First-principles data

compound & symmetry & system & theory & remark & result & lab value \\
\hline
MoGeO$_4$ & P-42$_1$m, No. 113 & - & TPSS & - & density of electronic states g(E) within roughly 0.4 eV on either side of the Fermi level 0.268 states/eV per atom; spin polarization around the Fermi energy 31.67 %; largest single-site spin moment (m$_{max}$) 1.700 Bohr magnetons & - \\
MnCo$_2$Al$_2$Ga$_2$ & P4mm, No. 99 & - & PBEsol & - & density of electronic states g(E) within roughly 0.4 eV on either side of the Fermi level 0.643 states/eV per atom; spin polarization around the Fermi energy -27.37 %; largest single-site spin moment (m$_{max}$) 1.752 Bohr magnetons & - \\
Hf$_2$TaCo$_9$ & R-3m, No. 166 & biaxially strained by +2.25% in the (0001) plane, cell otherwise fixed & r2SCAN & - & density of electronic states g(E) within roughly 0.4 eV on either side of the Fermi level 1.423 states/eV per atom; strain energy 20.75 meV/atom; average in-plane stress (tensile positive) 11.56 GPa & - \\
C$_{12}$H$_8$N$_2$Te$_4$ & P-1, No. 2 & - & rVV10 & - & density of electronic states g(E) within roughly 0.4 eV on either side of the Fermi level 0.105 states/eV per atom & - \\
C$_8$H$_7$Cl$_4$N$_2$O$_2$ & P2$_1$/m, No. 11 & at 1.5 GPa & vdW-DF3-opt2 & - & density of electronic states g(E) within roughly 0.4 eV on either side of the Fermi level 0.048 states/eV per atom & - \\
Ti$_5$Mo$_3$C$_2$N$_2$ & C2, No. 5 & - & r2SCAN & - & density of electronic states g(E) within roughly 0.4 eV on either side of the Fermi level 0.593 states/eV per atom & - \\
CoPt$_2$ & I4$_1$/amd, No. 141 & ferromagnetic & PBEsol & - & density of electronic states g(E) within roughly 0.4 eV on either side of the Fermi level 1.159 states/eV per atom; spin polarization around the Fermi energy -43.10 %; largest single-site spin moment (m$_{max}$) 1.894 Bohr magnetons & - \\
HfV & Pm-3m, No. 221 & noncollinear tetrahedral spin configuration & WC & - & density of electronic states g(E) within roughly 0.4 eV on either side of the Fermi level 1.326 states/eV per atom; largest single-site spin moment (m$_{max}$) 1.530 Bohr magnetons; relative energy (FM start = 0) -85.32 meV per V atom & - \\
Fe$_2$Pt$_3$Pd$_7$ & C2/m, No. 12 & same cell size and shape as Fe$_2$Pt$_3$Ni$_7$ & PBEsol & - & density of electronic states g(E) within roughly 0.4 eV on either side of the Fermi level 0.914 states/eV per atom; spin polarization around the Fermi energy -17.94 %; G$_{VRH}$ 157.8 GPa; E$_{Hill}$ 430.6 GPa; largest single-site spin moment (m$_{max}$) 2.988 Bohr magnetons; Hill-averaged Poisson ratio 0.364 & - \\
BaPb$_6$ & Cmcm, No. 63 & - & HSEsol & - & density of electronic states g(E) within roughly 0.4 eV on either side of the Fermi level 0.397 states/eV per atom & - \\
Sc$_4$AsTeSe$_3$ & P-1, No. 2 & P-1 ordering, 39% unlike pairs & PBEsol & - & density of electronic states g(E) within roughly 0.4 eV on either side of the Fermi level 0.314 states/eV per atom; energy relative to the Cm ordering -9.672 meV/atom & - \\
URh2Si2 & Fmmm, No. 69 & +0.75% (110) biaxial strain & HSE06 & - & density of electronic states g(E) within roughly 0.4 eV on either side of the Fermi level 0.335 states/eV per atom; largest single-site spin moment (m$_{max}$) 2.092 Bohr magnetons & unstrained URh2Si2 (ThCr2Si2 type, I4/mmm): ordered moment 2 μB (for U) \\
ordered Hf$_{0.5}$Zr$_{0.5}$TiAs & Cmcm, No. 63 & - & v2-sregTM & - & density of electronic states g(E) within roughly 0.4 eV on either side of the Fermi level 0.581 states/eV per atom & - \\
ScCo2C & P6222 & - & r2SCAN & - & density of electronic states g(E) within roughly 0.4 eV on either side of the Fermi level 0.820 states/eV per atom & - \\
RuPtNi$_4$Si$_6$ & Pmm2, No. 25 & - & r2SCAN & - & density of electronic states g(E) within roughly 0.4 eV on either side of the Fermi level 0.229 states/eV per atom & - \\
Cu5AuAg2In6Sn2 & Fmm2 & - & BEEF-vdW & doubtful & density of electronic states g(E) within roughly 0.4 eV on either side of the Fermi level 0.311 states/eV per atom & - \\
Au$_6$In$_5$Bi & R32, No. 155 & ε = +4.5% along [1-100], all other strain components zero & HSE12 & - & density of electronic states g(E) within roughly 0.4 eV on either side of the Fermi level 0.311 states/eV per atom; strain energy 13.29 meV/atom; uniaxial normal stress (compression negative) 4.094 GPa & - \\
NiZnAs & Pmn2$_1$, No. 31 & - & MS1 & - & density of electronic states g(E) within roughly 0.4 eV on either side of the Fermi level 0.401 states/eV per atom & - \\
In6N2P3Sb & Pm & - & r2SCAN & - & density of electronic states g(E) within roughly 0.4 eV on either side of the Fermi level 0.083 states/eV per atom & - \\
BaPdRhGe$_2$ & F222, No. 22 & at 0.5 GPa & LDA & - & density of electronic states g(E) within roughly 0.4 eV on either side of the Fermi level 0.578 states/eV per atom & - \\
Ge5Si5C2 & Cm & +1.6% uniaxial strain along [010] & GFN1-xTB (tight binding) & - & density of electronic states g(E) within roughly 0.4 eV on either side of the Fermi level 0.154 states/eV per atom & - \\
Sc$_6$Co$_3$AsP$_2$ & C2, No. 5 & at 7.5 GPa & BEEF-vdW & - & density of electronic states g(E) within roughly 0.4 eV on either side of the Fermi level 0.683 states/eV per atom & - \\
Ir4Pt6Ni2CuAu3 & P1 & at 3 GPa & r2SCAN & - & density of electronic states g(E) within roughly 0.4 eV on either side of the Fermi level 1.058 states/eV per atom & - \\
Pd$_2$Pt$_{13}$ & P-1, No. 2 & - & r2SCAN & - & density of electronic states g(E) within roughly 0.4 eV on either side of the Fermi level 1.492 states/eV per atom & - \\